When Al2AsSb (Pmn21) is calculated with HSE06 hybrid DFT, the calculated band-gap energy is 1.5 eV. When alpha-tin monosulfide is calculated with DFT-LDA (remark: doubtful), the calculated band-gap energy is 0.8 eV. When SnS (Pnma) is measured, the band gap is 1.09 eV (Pnma). We ran DFT-LDA on ordered HfS1.25Te0.25Se0.5 (Cm) and found that its calculated band-gap energy is 0.0 eV. We ran DFT (PBE) on Al2C4Nb3Ti3 (P3m1) (+1% uniaxial strain parallel to [11-20]) and found that its calculated band-gap energy is 0.0 eV. When CSiTaW (R3m) is calculated with r2SCAN meta-GGA, the calculated band-gap energy is 0.0 eV. When AlGaInP3 (Imm2) ((001) plane strained biaxially by -1%) is calculated with PBE0@PBE, the calculated band-gap energy is 2.8 eV. We ran DFT (PBEsol) on BiGa2InO6 (R3) and found that its calculated band-gap energy is 1.8 eV. We ran DFT-LDA on GaN3ScY (P3m1) and found that its calculated band-gap energy is 0.7 eV. We ran rev-vdW-DF2 on rhombohedral O8P2Pb3 and found that its calculated band-gap energy is 3.3 eV. When rubidium hexafluoroarsenate (R-3) is calculated with DFT (PBEsol), the calculated band-gap energy is 5.2 eV. When MnZn (Pm-3m) ((110) plane strained biaxially by -1%) is calculated with DFT (PBEsol), the calculated band-gap energy is 0.0 eV. When ordered Ge0.25Si0.75C (Cm) is calculated with GFN1-xTB (tight binding), the calculated band-gap energy is 0.0 eV. When Sb3ScSe4Te2 (R3m) is calculated with r2SCAN meta-GGA, the calculated band-gap energy is 0.5 eV. We ran vdW-DF on B3N2P (P-6m2) and found that its calculated band-gap energy is 0.0 eV. We ran HSE06 hybrid DFT on AlCuMn4Se8 (F-43m) and found that its calculated band-gap energy is 0.0 eV. We ran PBE0 on Sn3SeTe2 (P-3m1) (-2.25% biaxial strain in the (0001) plane) and found that its calculated band-gap energy is 0.0 eV. When Al3Ga2N6Sc (P3m1) is calculated with HSE03, the calculated band-gap energy is 3.8 eV. We ran GW (G₀W₀@PBE) on aluminum niobate (P-4m2) and found that its calculated band-gap energy is 3.5 eV. When ε-Ag3Sn (Pmmn) (+1.6% uniaxial strain along [001], other dimensions held) is calculated with r2SCAN+rVV10, the calculated band-gap energy is 0.0 eV. Measurements on unstrained Ag3Sn (Pmmn) find a band gap of 0 eV (a metal, no gap). When O5SbTa (I4mm) (under an applied pressure of 20 GPa) is calculated with DFT (PBE), the calculated band-gap energy is 0.9 eV. We ran DFT (PBEsol) on GeSc2Te4 (Cccm) and found that its calculated band-gap energy is 0.3 eV. When C3Si2Ta (P3m1) ((11-20) plane strained biaxially by +1%) is calculated with DFT (PBE), the calculated band-gap energy is 0.0 eV. When InSb3Se6 (R3m) is calculated with HSEsol, the calculated band-gap energy is 0.2 eV. We ran DFT-LDA on PbZnS2 (Cm) (-0.75% biaxial strain in the (010) plane) and found that its calculated band-gap energy is 0.9 eV.